Computed values

* Pt3PdSe8 (R-3m), sheet, 1 layer: r2SCAN+D3(BJ)-ATM VBM depth below vacuum 5.87 eV
* beta-HCoO2, (11-20) face, 11.4 Å thick layer: r2SCAN+rVV10 VBM depth below vacuum 5.31 eV
* PtS2 (P6_3mc), two-dimensional (2D) nanosheet, layer count 1: rev-vdW-DF2 VBM depth below vacuum 6.56 eV
* In4GaP2As3 (C2), (100) face, 14.0 Å thick layer: DFT-r2SCAN VBM depth below vacuum 4.67 eV
* RhAlCl6, rhodium-site platinum in a sheet, 1 out of 4: DFT-HSE06 VBM depth below vacuum 7.04 eV
* RbSnCl3 (Amm2), (010) face, 19.0 Å thick layer: HISS (remark: doubtful: the cells may differ in a second way, such as a distortion that only some of them made, so their differences needn't come from the stated change) VBM depth below vacuum 5.58 eV
* LaPSe (Pnma), (110) face, 10.3 Å thick layer: DFT-r2SCAN VBM depth below vacuum 3.91 eV
* SrAuBi (F-43m), (110) face, 10.0 Å thick layer: DFT-PBEsol VBM depth below vacuum 3.06 eV
* Mg3N2 (R-3c), (11-20) surface, 5.4 Å film: BEEF-vdW VBM depth below vacuum 3.15 eV
* CuAsO2 (P-1), sheet, 3 layers: rVV10 VBM depth below vacuum 4.69 eV
* Sc4GeO8 (C2/m), (100) surface, 10.1 Å film: DFT-HSE06 VBM depth below vacuum 9.33 eV
* Al5As2Sb3 (R3m), (11-20) face, 8.4 Å thick layer: DFT-r2SCAN VBM depth below vacuum 5.27 eV